Simulation summary

| Formula | Symmetry | measured | Theory | Result |
|---|---|---|---|---|
| NiSbAs | Pbca | - | r2SCAN | density ρ 7.69 g/cm3; energy relative to the most stable decomposition products 10 meV/atom; energy of cohesion 3.58 eV per atom; N(EF) 0.21 per eV per atom |
| Cu2CdI4 | I222 | - | optB86b-vdW | density ρ 5.39 g/cm3; energy relative to the most stable decomposition products 36 meV/atom |
| PdSn3 intermetallic | No. 64 | - | r²SCAN+rVV10 | density ρ 8.50 g/cm3; energy relative to the most stable decomposition products 25 meV/atom; energy of cohesion 3.96 eV per atom; N(EF) 0.37 per eV per atom |
| ZrVGe | P4/nmm | - | PBE | density ρ 6.99 g/cm3; energy relative to the most stable decomposition products -68 meV/atom; energy of cohesion 5.78 eV per atom; N(EF) 0.46 per eV per atom |
| Rh2In2Sn | P3m1 | - | r2SCAN | density ρ 9.60 g/cm3; energy relative to the most stable decomposition products 7 meV/atom; energy of cohesion 4.24 eV per atom; N(EF) 0.41 per eV per atom |
| LiSrBi intermetallic | No. 62 | - | r²SCAN+rVV10 | density ρ 5.88 g/cm3; energy relative to the most stable decomposition products -84 meV/atom; energy of cohesion 3.05 eV per atom |
| PtPbBi intermetallic | No. 216 | - | r²SCAN+rVV10 | density ρ 13.21 g/cm3; energy relative to the most stable decomposition products 72 meV/atom; energy of cohesion 4.10 eV per atom; N(EF) 0.61 per eV per atom |
| L12 PtAu3 | Pm-3m | - | r²SCAN+rVV10 | density ρ 19.61 g/cm3; energy of cohesion 4.36 eV per atom; N(EF) 0.404 per eV per atom |
| BaCaSiS4 | Pnma | - | r2SCAN | density ρ 3.06 g/cm3; energy relative to the most stable decomposition products 53 meV/atom; energy of cohesion 4.73 eV per atom |
| ordered MgPtSn0.5Si0.5 | No. 11 | - | r2SCAN | density ρ 9.09 g/cm3; energy relative to the most stable decomposition products 47 meV/atom; energy of cohesion 4.50 eV per atom; N(EF) 0.29 per eV per atom |
| Ti2CuCd | P4/mmm | - | r2SCAN | density ρ 6.86 g/cm3; energy relative to the most stable decomposition products 51 meV/atom; energy of cohesion 3.63 eV per atom; N(EF) 0.73 per eV per atom |
| YScS3 | Pnma | YScS3 (orthorhombic, Pna21): density 3.63 g/cm³ (single crystal, X-ray density) | r²SCAN+rVV10 | density ρ 3.63 g/cm3; energy relative to the most stable decomposition products 1 meV/atom; energy of cohesion 5.88 eV per atom |
| Ba2Be3B2O8 | No. 155 | - | r2SCAN | density ρ 4.66 g/cm3; energy relative to the most stable decomposition products 107 meV/atom; energy of cohesion 6.26 eV per atom |
| strontium scandium oxide SrSc2O4 | No. 227 | SrSc2O4 (Pnma): density 4.59 g/cm³ | r2SCAN | density ρ 4.05 g/cm3; energy of cohesion 6.62 eV per atom |
| thorium nickel silicide ThNi2Si2 | No. 139 | density 8.49 g/cm³ (ThCr2Si2 type, X-ray density, X-ray diffraction) | r2SCAN | density ρ 8.54 g/cm3; energy relative to the most stable decomposition products 14 meV/atom; energy of cohesion 5.77 eV per atom; N(EF) 0.51 per eV per atom |
| scandium niobium nitride ScNbN2 | No. 166 | - | PBE | density ρ 6.27 g/cm3; energy of cohesion 6.94 eV per atom; N(EF) 0.37 per eV per atom |
| erbium copper germanide Er3Cu4Ge4 | No. 71 | - | r2SCAN | density ρ 9.28 g/cm3; energy relative to the most stable decomposition products -34 meV/atom; N(EF) 0.19 per eV per atom |
| zinc ZIF whose ligands have Cl, H and H at positions 2, 4 and 5, respectively | - | - | r²SCAN-D4 | density ρ 1.10 g/cm3 |
| PaRu3 intermetallic | No. 221 | - | PBE | density ρ 13.48 g/cm3; energy relative to the most stable decomposition products -60 meV/atom; energy of cohesion 7.16 eV per atom; N(EF) 1.09 per eV per atom |
| lanthanum niobium silicide LaNbSi | No. 129 | - | r2SCAN | density ρ 6.15 g/cm3; N(EF) 0.55 per eV per atom |
| SrCuBi intermetallic | No. 194 | - | r²SCAN+rVV10 | density ρ 7.34 g/cm3; energy relative to the most stable decomposition products 40 meV/atom; energy of cohesion 3.51 eV per atom; N(EF) 0.01 per eV per atom |
| LaCu2Ge2 | I4/mmm | - | r2SCAN | density ρ 7.55 g/cm3; energy relative to the most stable decomposition products -60 meV/atom; energy of cohesion 4.50 eV per atom; N(EF) 0.28 per eV per atom |
| radium palladium phosphide RaPd2P2 | No. 129 | - | r2SCAN | density ρ 7.64 g/cm3; energy relative to the most stable decomposition products 118 meV/atom; energy of cohesion 4.01 eV per atom; N(EF) 0.56 per eV per atom |
| SrHI | No. 129 | density 4.43 g/cm³ (PbClF type, 298 K) | vdW-DF3-opt2 | density ρ 4.72 g/cm3; energy relative to the most stable decomposition products -47 meV/atom |